Computed values

crystal  symmetry  case  functional  result  experimental value
Tl2Cu9Se6  P422  -  r2SCAN  average volume per atom 18.8 Å³/atom  -
Lu5ScGa10O24  I-4c2  -  r2SCAN  net spin moment 0.00 μB/atom  -
CaScGe2  Pmmn  -  PBEsol  formation energy per atom -0.77 eV per atom  -
sample of CuI grown at 150 °C (anion share 1) with 10^20.7 Li and 10^19.5 Ag dopant atoms per cubic centimeter  -  -  VASP (PBEsol with hybrid band edges)  log10 hole carrier concentration (cm-3) 18.87; acceptor level above the valence band maximum 0.150 eV; decimal logarithm of the compensation charge density in cm⁻³ 15.34; log₁₀ of the solubility C_sol in cm⁻³ 21.03; chemical-potential supersaturation -0.0281 eV  -
SrPtP(110) surface  P21/c  -  r2SCAN  work function φ 2.71 eV  -
orthorhombic bismuth metasilicate  Cmc21  -  DD-r²SCANH with spin-orbit coupling  calculated bandgap 4.49 eV  -
WSe2 with 20% WS2, doped with 10^20.7 cm⁻³ Nb, grown at 1100 °C with anion share 0.65  -  -  HSE06 with charged-cell correction  acceptor level above the valence band maximum 0.147 eV  -
NaNi3O6  Cmcm  -  r²SCAN+U  calculated direct gap Eg^dir 0.99 eV  -
HoOF  R-3m  -  r2SCAN  volumetric mass density 8.62 g/cm³; ΔE vs. competing phases -27 meV per atom  HoOF (phase not stated): density 8.4 g/cm³
Al displaced from its lattice site in GaP at +1.7% strain  -  -  PBEsol  Frenkel defect energy 4.96 eV; relaxation volume per defect pair 0.311 Å³  -
ZrTe  P-6m2  (11-20) surface  PBE  work function φ 3.64 eV  -
TlLaF4  P4/mmm  -  r2SCAN  average volume per atom 18.4 Å³/atom  -